Simulation summary

- fcc aluminum (111) surface beneath a thin melt-quenched layer of SiO₂, overlayer of 38 atoms/nm², configurational average (n = 2), 111 Å² surface supercell: LAK + Boltzmann transport (remark: the same calculation in r2SCAN missed its lab check; a learned potential made the layer) degree of diffuse electron scattering, 1 - p (0 when purely specular) 0.888, one surface's contribution to (ρ − ρ0)d in a thick film 8.58 μΩ cm nm
- InMe3 adsorbed on GaN(0001), with NH2 on three in four of the top Ga atoms and NH3 on the rest, molecular adsorption, coverage 0.95 nm⁻²: rev-vdW-DF2//r2SCAN+rVV10 (remark: not checked against measurements; the slab has an unscreened polarization field) adsorption energy, negative when adsorption is favourable -0.67 eV
- Ru [P6₃/mmc], unsupported 1.76-nm-thick nanosheet with (112̄0) faces, made, number of atomic layers: 13, T: 300 K, transport axis: [0001]: RPBE on rescaled r2SCAN geometries (remark: not checked against measurements; functionals differ widely on its moments) ballistic conductance per unit width 24.4 G₀/nm, specific ballistic conductance Gb/A 1.06 ×10¹⁵ S/m², per-area ballistic conductance ratio (G/A)/(G/A)_bulk 0.644, fraction of bulk conductivity at the same constant scattering time 0.398, majority-spin fraction of the ballistic conductance 50 %
- CH₃O-covered Si-terminated HfSi(210) surface (cell axes b < c < a), surface cell area 1.07 nm²: rev-vdW-DF2 (remark: not checked against measurements; the surface itself rearranges; at best metastable in rev-vdW-DF2; may be far too high, as forms that rebuild the surface were set aside) mean formation energy per adsorbate at 12.2 per nm², referenced to CH₄(g), H₂O(g) and H₂(g) 0.52 eV
- amorphous HfO2 on amorphous Al2O3, Al atom (bonded to 3 O at 1.78 to 1.83 Å and 1 Hf at 3.04 Å; 1.6 Å from the defect's centre; 0.2 Å into the amorphous HfO2 from the interface) at an O vacancy (charge 0; 1.7 Å into the amorphous HfO2 from the interface) in a stack: PBEsol ΔSCF on HSE06 geometries (remark: atoms' shifts narrowly missed their lab check; one small model of the interface; the frozen core made Al's shifts 12% off in test molecules) Al 2p core-level shift relative to the same atom in the defect-free structure -1.19 eV, initial-state component of the Al 2p CLS vs. the same atom in the defect-free cell -0.57 eV, ΔEB^final(Al 2p), screening term only, vs. the same atom without the defect -0.62 eV
- oxygen-vacancy–fluorine complex near the interface of an amorphous Al₂O₃ film on amorphous InGaZn₄O₇, in the amorphous Al₂O₃, 0.2 Å away from interface 1: HISS (remark: one site in one model; a nearby site is lower; a lower state of another sort isn't counted; a lower structure may be missing; not checked against measurements) F binding energy with EF at the valence band edge of a-InGaZn₄O₇ (free-atom reference, positive = bound) 2.98 eV, F binding energy with EF at midgap of a-InGaZn₄O₇ (free-atom reference, positive = bound) 4.68 eV
- SiH₄* → SiH₃* + H* on Mo(110) already carrying 2.9 × 10¹⁴ (CH₃)₃CN/cm², surface cell area 1.75 nm²: RPBE//rev-vdW-DF2 (remark: an adsorbed state may be short-lived) activation barrier for the back reaction starting from separately adsorbed products 0.72 eV
- the gas-phase dissociative ionization e⁻ + RuBr2(CO)3 → RuBr2(CO)2⁺ + CO + 2 e⁻: B2GP-PLYP-D3(BJ)//ωB97X-D3(BJ) (remark: not checked against measurements; a ground state's spin is unsure) thermodynamic threshold energy at 0 K 10.40 eV
- gas-phase dissociative ionization e⁻ + Mg(NEtMe)(OH) → Mg(OH) + NEtMe⁺ (rearranged) + 2 e⁻: CCSD(T)//ωB97X-D3(BJ) (remark: not checked against measurements) thermodynamic threshold energy at 0 K 8.23 eV
- antipolar ZrO₂ (orthorhombic, Pbca, No. 61) with cation-site occupancies of 3.12% Al and 3.12% Sc and a compensating O-site vacancy fraction of 1.56%, relaxed lattice parameters and positions (zero stress), one Zr₃₀AlScO₆₃ SQS, no configurational averaging: HSE06 on r2SCAN+rVV10 geometries (remark: not checked against measurements) energy referenced to the polar Pca21 structure -2.2 meV per formula unit
- CpAl(CH₃CH(CH₂)CH₃)2 on Al/Rh-terminated RhAl(110): rev-vdW-DF2 (remark: this method missed its lab check; some starts fell apart, so it may be short-lived) formation energy referenced to the free CpAl(CH₃CH(CH₂)CH₃)2 molecule -2.57 eV, formation energy, ΔE_form, using solid Al, CH₄ gas and H₂ gas as references 8.32 eV
- GaEt3 adsorbed on α-quartz SiO2(0001) with 9.7 geminal silanols per nm², molecular adsorption, coverage 0.70 nm⁻²: r2SCAN+rVV10 (remark: this method missed its lab check) adsorption energy, negative when adsorption is favourable -0.92 eV
- tetragonal BaTiO₃(001) film (space group P4mm) between two short-circuited RuO₂-terminated SrRuO₃(001) electrodes, 17 cation planes thick, ending in BaO, cubic perovskite SrRuO3 strained to fit the film, abrupt single-domain model, with Pb in place of all the outermost cations at its top interface, polarized toward the top interface, planes counted from the interface that the polarization points away from: r2SCAN+rVV10 (remark: not checked against measurements) mean cation Bader charge q_Bader in cation plane 1 1.57 e, mean cation Bader charge q_Bader in cation plane 2 2.29 e, mean cation Bader charge q_Bader in cation plane 3 1.56 e, mean cation Bader charge q_Bader in cation plane 4 2.30 e, mean cation Bader charge q_Bader in cation plane 5 1.56 e, mean cation Bader charge q_Bader in cation plane 6 2.30 e
- reaction 2 Rh(acac)(CO)2(g) + 5 Al(CH3)3(g) → Rh2Al5(s) + 2 CH3CCC(CH3)O(g) + 13/2 C2H2(g) + 6 CO(g) + 17 H2(g), acac: acetylacetonate: r2SCAN+rVV10//rev-vdW-DF2 (remark: this method missed its lab check, putting depositions too far uphill) reaction energy without zero-point or thermal corrections 28.61 eV, Gibbs free energy of reaction at 200 °C and 1 bar partial pressure of each gas 10.54 eV, Gibbs free energy of reaction at 300 °C and 1 bar partial pressure of each gas 7.53 eV, Gibbs free energy of reaction at 400 °C and 1 bar partial pressure of each gas 4.49 eV
- amorphous InGaZnO4 (cooled at 270 K/ps), Zn atom (bonded to 5 O; 3.26 Å from the defect) at interstitial H (charge -1; as H on metal; nearest metals Zn at 1.7 Å, In at 1.8 Å, Ga at 2.5 Å, Zn at 3.3 Å and Zn at 3.3 Å): r²SCAN (remark: not checked against measurements; a learned potential made the glass; usually not the lowest form at this charge; without the cell's charged background, about 0.2 eV higher per unit of positive charge; with the core hole its sign may differ) Zn 1s binding energy shift without final-state effects, relative to the Zn average in the defect-free film -0.16 eV, initial-state Zn 1s core-level binding energy shift relative to the same atom in the defect-free structure -0.11 eV
- the gas-phase dissociative ionization e⁻ + PtOF → PtO⁺ + F + 2 e⁻: r2SCAN-D4//ωB97X-D3(BJ) (remark: not checked against measurements; a ground state's spin is unsure) thermodynamic threshold energy at 0 K 13.97 eV